Calculated properties

r2SCAN+rVV10 with HSE06 band edges run on tetragonal FePd(100) on α-SrTa2O6(100) (remark: this method failed a lab check: a barrier's change between two metals on one substrate) finished: n-type barrier height = 0.29 eV, p-type barrier height = 4.51 eV
r2SCAN with HSE06 band edges run on YCu5 on H-terminated diamond(001) (remark: this method failed its lab check) finished: n-type barrier height = 3.75 eV, p-type barrier height = 1.54 eV
r2SCAN with HSE06 band edges run on OsB2/3C-SiC(001) (remark: this method failed its lab check) finished: n-type barrier height = 0.50 eV, p-type barrier height = 1.72 eV
r2SCAN+rVV10 with HSE06 band edges run on monolayer phosphorene on NiTe2 (remark: this method failed a lab check: a barrier's change between two contacts, against spectra) finished: n-type barrier height = 0.723 eV, p-type barrier height = 0.794 eV
r2SCAN+rVV10 with HSE06 band edges run on tetragonal Hf2Si(211) on hexagonal MoTe2(0001) (remark: this method failed a lab check: a barrier's change between two metals on one substrate) finished: n-type barrier height = 0.40 eV, p-type barrier height = 0.81 eV
r2SCAN with HSE06 band edges run on C49-TiSi2 on Si(001), with segregated Ba (remark: this method failed its lab check) finished: n-type barrier height = 0.09 eV, p-type barrier height = 1.03 eV
r2SCAN+rVV10 with HSE06 band edges run on Cu3Au(111)/Nb2O5(111) (B-type pentoxide type) interface finished: n-type barrier height = 0.55 eV
r2SCAN+rVV10 with HSE06 band edges run on orthorhombic CaAg(010) on hexagonal MoS2(0001) (remark: this method failed a lab check: a barrier's change between two metals on one substrate) finished: n-type barrier height = 0.44 eV, p-type barrier height = 1.00 eV
r2SCAN with hybrid band edges run on GaN channel with an amorphous Sr0.7Hf0.3O1.3 dielectric (remark: a learned potential made the glass; this method failed a lab check: barrier for electrons) finished: electron barrier height = 1.697 eV
r2SCAN with HSE06 band edges run on Mo3Si/H-terminated diamond(111) (remark: this method failed its lab check) finished: n-type barrier height = 4.74 eV, p-type barrier height = 0.55 eV
r2SCAN+rVV10 with HSE06 band edges run on tetragonal Zr5Te4(110) on monoclinic CaGa4O7(110) (remark: this method failed a lab check: a barrier's change between two metals on one substrate) finished: n-type barrier height = 0.66 eV, p-type barrier height = 3.83 eV
r2SCAN with HSE06 band edges run on TaIr/3C-SiC(110) (remark: this method failed its lab check) finished: n-type barrier height = 0.76 eV, p-type barrier height = 1.47 eV
r2SCAN+rVV10 with HSE06 band edges run on P63/mmc C(0001) on P-3m1 CaMg2N2(10-11) (remark: this method failed a lab check: a barrier's change between two metals on one substrate) finished: n-type barrier height = 2.81 eV, p-type barrier height = 0.49 eV
r2SCAN+rVV10 with HSE06 band edges run on Cu(001) on HfO2(101) (tetragonal zirconia structure) finished: n-type barrier height = 2.19 eV
r2SCAN with HSE06 band edges run on NbC/Ge(110) (remark: this method failed its lab check) finished: n-type barrier height = 0.48 eV, p-type barrier height = 0.18 eV
r2SCAN+rVV10 with HSE06 band edges run on cubic LaSe(100) on half-Heusler YPtSb(100) (remark: this method failed a lab check: a barrier's change between two metals on one substrate) finished: n-type barrier height = 0.49 eV, p-type barrier height = 0.15 eV
r2SCAN+rVV10 with HSE06 band edges run on tetragonal HfH2(101) on cubic SrN2O6(100) (remark: this method failed a lab check: a barrier's change between two metals on one substrate) finished: n-type barrier height = 1.16 eV, p-type barrier height = 4.62 eV
r2SCAN+rVV10 with HSE06 band edges run on Fm-3m Ac(100) on Fm-3m BaO(100) (remark: this method failed a lab check: a barrier's change between two metals on one substrate) finished: n-type barrier height = 0.05 eV, p-type barrier height = 3.17 eV
r2SCAN with HSE06 band edges run on HfOs/AlN(000-1) (remark: this method failed its lab check) finished: n-type barrier height = 2.55 eV, p-type barrier height = 3.06 eV
r2SCAN with HSE06 band edges run on YGa/c-BN(110) (remark: this method failed its lab check) finished: n-type barrier height = 2.34 eV, p-type barrier height = 3.44 eV
r2SCAN with HSE06 band edges run on Ni2Ge on InP(001) (remark: this method failed a lab check: a barrier's change between two contacts on one III–V crystal; this method failed a lab check: a barrier's change between two nitrides or other such compounds on Si or Ge) finished: n-type barrier height = 0.44 eV, p-type barrier height = 0.90 eV
r2SCAN with HSE06 band edges run on HfGe/AlGaSb2(001) (remark: this method failed its lab check) finished: n-type barrier height = 0.36 eV, p-type barrier height = 0.48 eV
r2SCAN with HSE06 band edges run on Zr3Cu4Si2/ZnO(10-10) (remark: this method failed its lab check) finished: n-type barrier height = -0.01 eV, p-type barrier height = 2.50 eV
r2SCAN with HSE06 band edges run on CoPt3/4H-SiC(0001) (remark: this method failed its lab check) finished: n-type barrier height = 1.98 eV, p-type barrier height = 1.16 eV